HfLu₂CaO₆ in No. 26, non-spin-polarized
functional: r2SCAN
heat of formation: -3.61 eV per atom

CrRh₂Sb in No. 139
functional: r2SCAN
heat of formation: -0.36 eV per atom